First-principles data

MnRhTe [F-43m], (110) surface, 4.3 Å film | HSEsol | calculated band gap: 0.00 eV